formula & symmetry & method & hyperbolic bandwidth [eV] & absorptive part ε2 of the interband dielectric function averaged from 800 to 2500 nm \\
\hline
IrCo5 & Cmmm, #65 & r²SCAN & 0.00 & 40 \\
TiTa3Co2 & Fmm2 & r²SCAN & 0.00 & 59 \\
Y2MnRu3 & R-3m & r²SCAN & 0.00 & 55 \\
Ga4InMg & Immm, #71 & r²SCAN & 0.00 & 54 \\
Rh5CaAs2 & Immm, #71 & r²SCAN & 0.00 & 41 \\
CaPt2Ga & R-3m & r²SCAN & 0.00 & 35 \\
Ba2Pd4AuSn3 & P-4m2 & r²SCAN & 0.00 & 33 \\
Sn2AgPdLa & P4/nmm, #129 & r²SCAN & 0.00 & 23 \\
Zn2Pd4Zr3 & C2/m, #12 & r²SCAN & 0.00 & 42 \\
Mg3Au2Zn2 & Cmmm & r²SCAN & 0.00 & 50 \\
Ga6RuLa & P4/mmm, #123 & r²SCAN & 0.00 & 42 \\
Sn2Rh4YCa & P-6m2, #187 & r²SCAN & 0.00 & 38 \\
Cu6YSi2 & P4/mmm, #123 & r²SCAN & 0.00 & 33 \\
Au3La2Ge & Fmmm, #69 & r²SCAN & 0.00 & 36 \\
AlCa & I4/mmm, #139 & r²SCAN & 0.00 & 29 \\
BiPtPd2 & Pmma, #51 & r²SCAN & 0.00 & 57 \\